Calculated properties

OH adsorbed on Si(100)-(2×1), with one OH and one H on each dimer, and every OH on the same side of the row, coverage 0.85 per nm², reacted: its O on 2 Si, inserted into a surface bond, and in the surface 1 Si-Si bond opened
functional: RPBE-D3//r2SCAN+rVV10
remark: not checked against measurements; electrons probably enter the slab's conduction band, so it's sensitive to the cell and method; other products may be lower
E_ads for reactive adsorption from the gas phase (negative if exothermic): -2.55 eV

thermal ALD of IrSi on Si-terminated IrSi(011) (axes b < a < c) from Ir(Me-amd)(CO)2, then SiCl4, then H2, doses: 10 Pa for 2 s then 100 Pa for 10 s then 100 Pa for 10 s, with 5 s purges, Me-amd: N,N'-dimethylacetamidinate
functional: a mean-field microkinetic model on RPBE//rev-vdW-DF2 (worse than guessing on published processes)
remark: this model missed its lab check; growth from the precursor alone may be false; the precursor already loosens a ligand as it lands; the model has no sink for the precursor's carbon, so any that stays limits growth; no growth of IrSi, with solid C favoured; that may be false, as this functional puts deposition too far uphill; not yet steady
net Ir GPC at 100 °C: 0.00 atoms/nm²
net Si GPC at 100 °C: 0.00 atoms/nm²

amorphous HfO2, one Ne atom
functional: PBE0-D3(BJ) on r2SCAN+rVV10 geometries
remark: not checked against measurements; a learned potential made the glass; in some cells the gas only turns or shifts at the saddle, or a lower path may be missing, or a structure isn't fully relaxed
energy barrier for diffusion along the easiest path through the glass (highest point minus lowest-energy site, median of 5 supercells): 2.14 eV

amorphous InGaZnO4, In atom (bonded to 6 O; 3.23 Å from the defect) at interstitial H (charge -1; as H on metal; nearest metals Zn at 1.6 Å, Zn at 1.7 Å, In at 3.2 Å, In at 3.2 Å and Ga at 3.3 Å)
functional: HSE06 on r2SCAN geometries
remark: such values missed their lab check, which had only other elements; a learned potential made the glass; usually not the lowest form at this charge
¹¹⁵In NMR quadrupolar coupling parameter C_Q: 336 MHz

amorphous mixed oxide of indium, gallium and zinc in the atomic proportions 3:2:1, O vacancy (charge +1; the missing O was bonded to 3 In and 1 Ga; nearest metals Ga at 1.5 Å, In at 1.9 Å, In at 2.3 Å, In at 2.9 Å and Ga at 3.7 Å)
functional: LAK on r2SCAN geometries
remark: not checked against measurements; a learned potential made the glass; this form is never the stable one in HSE06
root-mean-square width of the entire electron spin resonance spectrum arising from indium, gallium and hydrogen hyperfine interactions: 86.8 mT
square root of the second central moment of the full EPR spectrum due to In, Ga and H hyperfine interactions without the nucleus contributing most: 38.5 mT
spin-density participation ratio normalised to a cell of about 170 atoms: 0.056

reaction Ti(N(CH3)2)2* → Ti(N(CH3)2)* + N(CH3)2* on Al-terminated Al3Ti(110)
functional: rev-vdW-DF2
TS Ti···N distance (bond cleavage): 2.81 Å
magnitude of the TS imaginary frequency with the slab atoms held fixed: 135 cm⁻¹
q_Bader(ads) at the TS: -0.76 e
ZPE correction to the forward barrier: -0.06 eV

gas-phase dissociative electron attachment e⁻ + C6H5F → C6H4F (SMILES Fc1[c]cccc1) + H⁻, parent molecule: fluorobenzene
functional: PBE0-D3(BJ)//ωB97X-D3(BJ)
remark: not checked against measurements
thermodynamic threshold energy at 0 K: 4.18 eV

zincblende ZnO with 58.3% Mg cation substitution, zero stress, one Mg28Zn20O48 special quasirandom structure (SQS)
functional: DFT (r2SCAN)
remark: not checked against measurements
lattice constant a: 4.556 Å